First-principles data

Calculations on S_i in tetragonal Zn3BeS4 in I-42m (in the growth that favours it most) with r²SCAN with HSE06 band edges yield a formation energy with Fermi level in mid gap of 2.54 eV.
With DFT (r2SCAN), we obtain for the (010) surface of EuMoO4F in P21/c (ending in O over O, from the bulk band edges) an ionization energy of 8.88 eV.
Calculations on a monoclinic SrTa2O6(0 1 0) slab in C2/m (top layer SrTa2O6, then SrTa2O6, from the bulk band edges) with DFT (r2SCAN) yield an electron affinity of 2.27 eV.
With DFT (r2SCAN), we obtain for wolframite-type ScTaO4 in P2/c a calculated least direct gap with spin-orbit coupling of 4.65 eV.